Calculated properties

| Compound | Space group | Case | Functional | Remark | Result | lab value |
|---|---|---|---|---|---|---|
| Mg2Rh5GaB2 | P4/mbm | chlorine replacing boron, 1 in 8 | r2SCAN | - | density of states N(E) averaged over approximately E_F ± 0.4 eV 0.287 states/eV per atom | - |
| Y7ScSi8 | C2/m | far pair | PBEsol | - | density of states N(E) averaged over approximately E_F ± 0.4 eV 0.543 states/eV per atom; pair binding energy (negative = bound) -0.002 eV | - |
| Ca3Pd4Sn2 | C2/m | gallium replacing tin, 1 in 8 | r2SCAN | - | density of states N(E) averaged over approximately E_F ± 0.4 eV 0.425 states/eV per atom | - |
| Ca6NiSb2 | P-62m | tin replacing antimony, 1 in 12 | HSE06 | - | density of states N(E) averaged over approximately E_F ± 0.4 eV 0.504 states/eV per atom | - |
| MnRh3Ga2 | P-3m1 | neutral manganese-on-rhodium antisite (next to 6 Ga and 2 Mn), 36-atom cell | optB88-vdW | - | density of states N(E) averaged over approximately E_F ± 0.4 eV 0.422 states/eV per atom; spin polarisation of the electronic states near the Fermi level 9.75 %; cell spin magnetic moment 29.31 μ_B; max. atomic spin moment m_s 3.557 μ_B | - |
| Sr2MoAlO6 | Fm-3m | neutral O interstitial, 40-atom cell | PBEsol | - | density of states N(E) averaged over approximately E_F ± 0.4 eV 0.280 states/eV per atom; spin polarisation of the electronic states near the Fermi level 30.76 %; cell spin magnetic moment 1.636 μ_B; max. atomic spin moment m_s 0.344 μ_B | - |
| NbV2Sn2S10 | P-3m1 | - | optB88-vdW | - | density of states N(E) averaged over approximately E_F ± 0.4 eV 0.439 states/eV per atom; spin polarisation of the electronic states near the Fermi level 58.61 %; max. atomic spin moment m_s 1.219 μ_B | - |
| Zr2TiC | P-6m2 | N substituting for C, 1 in 8 | r2SCAN | doubtful: the average over energy may be far from the value at the Fermi level itself, and can even change the other way | density of states N(E) averaged over approximately E_F ± 0.4 eV 0.778 states/eV per atom | - |
| Zr4VC2N3 | Imm2 | - | r2SCAN+SOC | - | density of states N(E) averaged over approximately E_F ± 0.4 eV 0.394 states/eV per atom | - |
| Ni5Ge3 | P63/mcm | antimony replacing germanium, 1 in 12 | LDA | - | density of states N(E) averaged over approximately E_F ± 0.4 eV 0.443 states/eV per atom | - |
| Sc3SnCN | P-3m1 | oxygen replacing nitrogen, 1 in 6 | r2SCAN | - | density of states N(E) averaged over approximately E_F ± 0.4 eV 0.340 states/eV per atom | - |
| Zr2Ir2NiCuAl2 | P-4m2 | hafnium replacing zirconium, 12.5% Hf | LDA | - | density of states N(E) averaged over approximately E_F ± 0.4 eV 0.627 states/eV per atom | - |
| Ir2Co3PtAl2 | Pmmm | - | SOGGA | - | density of states N(E) averaged over approximately E_F ± 0.4 eV 1.181 states/eV per atom; spin polarisation of the electronic states near the Fermi level -27.00 %; max. atomic spin moment m_s 1.546 μ_B | - |
| Hf4TiV2N7 | R3m | - | PBEsol | not the ground state; doubtful | density of states N(E) averaged over approximately E_F ± 0.4 eV 0.487 states/eV per atom | - |
| Zr2TaSe5Te | P1 | - | TM | - | density of states N(E) averaged over approximately E_F ± 0.4 eV 0.369 states/eV per atom | - |
| Ti4C3O | R-3m | - | PBEsol | - | density of states N(E) averaged over approximately E_F ± 0.4 eV 0.391 states/eV per atom | - |
| CoPd | P-6m2 | - | LDA | - | density of states N(E) averaged over approximately E_F ± 0.4 eV 1.108 states/eV per atom; spin polarisation of the electronic states near the Fermi level -60.01 %; max. atomic spin moment m_s 2.017 μ_B | CoPd (phase not stated): ordered moment = 1.97 μB (for Co, neutron diffraction) |
| Mo4C3Si | Pmm2 | boron replacing carbon (site 2 of 3), 8.33% B | r2SCAN | - | density of states N(E) averaged over approximately E_F ± 0.4 eV 0.384 states/eV per atom | - |
| Ba4SrGaAl5 | P-6m2 | In substituting for Ga, 1 in 4 | HSE03 | - | density of states N(E) averaged over approximately E_F ± 0.4 eV 0.578 states/eV per atom | - |
| CaMg6In4 | P-6m2 | cadmium replacing indium (6-fold site), 1 in 12 | HSE06 | - | density of states N(E) averaged over approximately E_F ± 0.4 eV 0.308 states/eV per atom | - |
| CaRhZn2 | Cmcm | - | LDA | - | density of states N(E) averaged over approximately E_F ± 0.4 eV 0.421 states/eV per atom | - |
| TaNb2Rh3 | P4/mmm | neutral tantalum-on-niobium antisite, 24-atom cell | r2SCAN | - | density of states N(E) averaged over approximately E_F ± 0.4 eV 0.773 states/eV per atom | - |
| Ti2VMo5 | I4/mmm | neutral Ti-on-Mo antisite (next to 8 Mo), 32-atom cell | optB88-vdW | - | density of states N(E) averaged over approximately E_F ± 0.4 eV 1.125 states/eV per atom | - |
| RuSn2 | I4/mcm | Ca substituting for Sn, 1 in 16 | r2SCAN-L | - | density of states N(E) averaged over approximately E_F ± 0.4 eV 0.648 states/eV per atom | - |